Computed values

Crystal & Space group & System & Functional & Remark & Substitution energy [eV] \\
\hline
tetragonal Ag2 Nb1 Pd9 & P4/mmm & Cd atom occupying an Ag lattice site, substituted fraction x = 1/4 & LDA & doubtful: it includes the strain energy of another functional's geometry & -0.93 \\
hexagonal Au4 Cu1 Sn3 & P$\bar{6}$m2 & Cd atom occupying a Cu lattice site, substituted fraction x = 1/4 & HSE06 & - & -0.88 \\
cubic Mo1 Nb6 Sn1 & Pm$\bar{3}$ & Pb atom occupying a Sn lattice site, substituted fraction x = 1/4 & r²SCAN & - & 0.98 \\
tetragonal C6 Nb1 Ta3 V2 & P4mm & Zr atom occupying a vanadium lattice site (site 1 of 2), substituted fraction x = 1/8 & r²SCAN-L & doubtful: it includes the strain energy of another functional's geometry & -1.02 \\
tetragonal Ca2 Sr1 Zn2 & P4/mbm & Cd atom occupying a Zn lattice site, substituted fraction x = 1/12 & AM05 & doubtful: it includes the strain energy of another functional's geometry & -0.38 \\
AlB2-type ScB$_{2}$ & - & Cl atom occupying a B lattice site, substituted fraction x = 1/16 & HSE06 & - & 3.47 \\
PtPb2 & I4/mcm & Bi substituting for Pb, 1 in 16 & WC & doubtful: it includes the strain energy of another functional's geometry & -0.07 \\
alpha-W & - & Bi substitutional, substituted fraction x = 1/32 & HSE06 & doubtful & 3.70 \\
InGa2N3 & Pmn21 & Cd substituting for In, 1 in 4 & LDA & doubtful: it includes the strain energy of another functional's geometry & 2.09 \\
monoclinic Au9 Ti1 & C2/m & In atom occupying an Au lattice site (site 2 of 5), substituted fraction x = 1/27 & PBEsol & - & -0.51 \\
monoclinic La1 Ni4 Y2 Zn2 & C2/m & Sc atom occupying an Y lattice site, substituted fraction x = 1/8 & HSE06 & - & 0.04 \\
rhombohedral Al1 Cd1 Sb1 Se1 & R3m & Bi atom occupying a Sb lattice site, substituted fraction x = 1/16 & PBEsol & - & 0.48 \\
tetragonal Ga3 Ti4 V1 & I4/mmm & Sn atom occupying a Ga lattice site (8-fold site), substituted fraction x = 1/12 & r²SCAN+SOC & - & 0.52 \\
tetragonal Ag1 Ga6 & P4/mmm & Al atom occupying a Ga lattice site (12-fold site), substituted fraction x = 1/24 & LDA & - & -0.13 \\
monoclinic Mo1 Nb2 Se10 Ta2 & Cm & Sb atom occupying a Se lattice site (site 8 of 10), substituted fraction x = 1/30 & rVV10 & - & 1.84 \\
monoclinic Al3 Ni2 Ru2 Ti1 & Cm & Sc atom occupying a Ti lattice site, substituted fraction x = 1/4 & rMS-RPBEl & doubtful: it includes the strain energy of another functional's geometry & 0.40 \\
hexagonal Fe1 Ga3 Sr2 & P6$_{3}$/mmc & Mn atom occupying a Fe lattice site, substituted fraction x = 1/6 & r²SCAN & not the ground state; doubtful & -0.71 \\
trigonal Al4 B1 Ga1 N6 & P3 & C atom occupying a N lattice site (site 1 of 4), substituted fraction x = 1/18 & MACE-MPA-0+D3(BJ) (machine-learned potential) & - & 3.72 \\
Si6C5Ge & Pm & B substituting for C (site 3 of 5), 1 in 10 & PBEsol & - & 0.34 \\
A15 Mo$_{3}$Si & Pm$\bar{3}$n & Rh atom occupying a Mo lattice site, substituted fraction x = 1/24 & r²SCAN & - & 0.75 \\
monoclinic BaIrO$_{3}$ & C2/m & Cl atom occupying an O lattice site (site 1 of 6), substituted fraction x = 1/18 & PBEsol & - & 1.71 \\
monoclinic Ca1 Rb2 Se4 Th1 & P2/m & La atom occupying a Th lattice site, substituted fraction x = 1/4 & r²SCAN & - & 1.39 \\
orthorhombic Ca1 Li1 Sb1 & Pnma & Cd atom occupying a Li lattice site, substituted fraction x = 1/8 & SevenNet-l3i5 (machine-learned potential) & - & 0.88 \\
tetragonal Al1 Hf2 Zr1 & P4/mmm & Si atom occupying an Al lattice site, substituted fraction x = 1/8 & r²SCAN & - & -0.13 \\